First-principles data

Calculations on BaLa2Se4 in I-42d with r2SCAN+rVV10 yield a mass density of 6.13 g/cm³, an E$_{compound}$ − E$_{competing}$ phases of -11 meV/atom and a cohesion energy of 5.45 eV/atom.
Calculations on TaB2 in P63/mmc with PBE yield a mass density of 11.41 g/cm³, a cohesion energy of 7.55 eV/atom and a N(E$_F$) of 0.07 per eV per atom. In the lab, TaB2 (AlB2 type, P6/mmm) shows a density of 12.6 g/cm³ (X-ray). In the lab, TaB2 (P6/mmm) shows a cohesive energy of 502.9 kcal/mol (derived from the formation enthalpy).
With r2SCAN+rVV10, we obtain for Al$_2$ClF$_5$ in Cmcm a mass density of 2.41 g/cm³, an E$_{compound}$ − E$_{competing}$ phases of 98 meV/atom and a cohesion energy of 5.12 eV/atom.
Calculations on K$_2$FeO$_3$ in Cmcm with r2SCAN+U yield a mass density of 3.30 g/cm³.
With r2SCAN, we obtain for KHg2-type SrAl$_2$ a mass density of 3.12 g/cm³, an E$_{compound}$ − E$_{competing}$ phases of -9 meV/atom, a cohesion energy of 3.29 eV/atom and a N(E$_F$) of 0.17 per eV per atom. Measurements on SrAl2 (Imma) find a density of 3.12 g/cm³ (orthorhombic).
Calculations on K$_3$Ta$_3$Si$_2$O$_{13}$ in P$\bar{6}$2m with r2SCAN+rVV10 yield a mass density of 5.56 g/cm³, an E$_{compound}$ − E$_{competing}$ phases of -8 meV/atom and a cohesion energy of 6.57 eV/atom.
With r2SCAN, we obtain for Zr$_5$Ir$_3$B in P6$_3$/mcm a mass density of 10.87 g/cm³, an E$_{compound}$ − E$_{competing}$ phases of 144 meV/atom, a cohesion energy of 6.97 eV/atom and a N(E$_F$) of 1.01 per eV per atom.
With r2SCAN, we obtain for YVO$_4$ in I4$_1$/amd a mass density of 4.24 g/cm³, an E$_{compound}$ − E$_{competing}$ phases of -204 meV/atom and a cohesion energy of 6.65 eV/atom. In the lab, YVO4 (I41/amd) shows a density of 4.22 g/cm³ (298 K).
With PBEsol, we obtain for ZrFeH$_3$ in Cmcm a mass density of 6.48 g/cm³ and a N(E$_F$) of 0.26 per eV per atom.
Calculations on LiWS$_2$ in P2$_1$/m with r2SCAN yield a mass density of 6.89 g/cm³, an E$_{compound}$ − E$_{competing}$ phases of 105 meV/atom, a cohesion energy of 4.84 eV/atom and a N(E$_F$) of 0.16 per eV per atom.
With PBE, we obtain for CsCa$_4$Bi$_3$ in P4/mmm a mass density of 4.31 g/cm³, an E$_{compound}$ − E$_{competing}$ phases of 91 meV/atom and a cohesion energy of 2.72 eV/atom.
Calculations on Y$_3$Zr$_7$Si$_8$ in P$\bar{6}$2m with r2SCAN yield a mass density of 5.27 g/cm³, an E$_{compound}$ − E$_{competing}$ phases of 189 meV/atom, a cohesion energy of 5.73 eV/atom and a N(E$_F$) of 0.71 per eV per atom.